DFT results

Bi1 In4 Sb3 [P-43m], ε_[001] = +2.4%, uniaxial by DFT (r2SCAN) (remark: without LO-TO splitting) => highest zone-center phonon frequency 167 cm⁻¹